At the DFT-r2SCAN level, Cl on the Si sublattice at the Σ3 (111)[1-10] symmetric tilt GB of CaF2-type NiSi2 (substitutional at the most compressed Si site, one solute per 0.88 nm²) (remark: not checked against measurements; the solute relaxes over 1 Å off that site) shows a segregation energy from a substitutional site in bulk NiSi2 (negative if bound) of -0.22 eV.